monoclinic Cd5 S5 Se1 Zn1 (space group P2, No. 3) by HSE06@PBE -> computed smallest direct gap 1.952 eV
orthorhombic zirconium hafnium oxide (ZrHfO$_4$) (space group Pnc2, No. 30) by DFT-HSE06 -> computed smallest direct gap 6.201 eV
NaLiS2 (space group P63/mmc), +1.6% uniaxial strain along [1-100], other dimensions held by PBE0@PBE -> computed smallest direct gap 2.719 eV
orthorhombic Ge1 O4 Sn1 (space group Cmmm, No. 65) by mBJ -> computed smallest direct gap 2.480 eV
bromellite (BeO), strained +1.12% in shear between [0001] and [11$\bar{2}$0] by DFT-PBEsol -> computed smallest direct gap 7.448 eV [experimental value: unstrained BeO (wurtzite, P63mc): band gap 10.63 eV (77 K, direct)]
monoclinic As2 Ga3 P1 (space group Cc, No. 9), (010) in-plane biaxial strain of +0.75% by DFT (LDA) -> computed smallest direct gap 0.745 eV
monoclinic As3 I1 Zn2 (space group C2/c, No. 15) by HSE06@PBE -> computed smallest direct gap 1.901 eV
monoclinic Al2 In1 O8 Sc1 Zn2 (space group Pm, No. 6), at a pressure of 3 GPa by DFT-PBE -> computed smallest direct gap 2.432 eV
ilmenite-type LiNbO$_3$ by HSE06@PBE -> computed smallest direct gap 5.869 eV [experimental value: LiNbO3 (R3c): smallest direct gap 3.9 eV (single crystal, 298 K, direct transition)]
3C-SiC by HSE06@PBE -> computed smallest direct gap 5.756 eV [experimental value: smallest direct gap 6.0 eV (3C, 298 K)]
wurtzite BeSe by rVV10 -> computed smallest direct gap 4.054 eV [experimental value: BeSe (zincblende, F-43m): smallest direct gap 5.5 eV (direct gap at zone centre)]
monoclinic C3 Ge1 O8 (space group C2, No. 5) by DFT-PBEsol -> computed smallest direct gap 4.200 eV
trigonal Bi2 Se1 Te1 (space group P3m1, No. 156) by DFT (LDA) (remark: doubtful: the gap is so narrow that the bands may be crossed or inverted) -> computed smallest direct gap 0.092 eV
rhombohedral rubidium tantalum oxide (RbTaO$_3$) (space group R3m, No. 160) by DFT (LDA) -> computed smallest direct gap 2.587 eV
monoclinic gallium aluminum arsenide (GaAlAs$_2$) (space group Cm, No. 8), (100) biaxial strain, ε$_∥$ = +1.6%, ε$_⊥$ = 0 by revPBE -> computed smallest direct gap 0.909 eV
Ga6 S1 Se5, free-standing 2D crystal by HSE06@PBE -> computed smallest direct gap 2.949 eV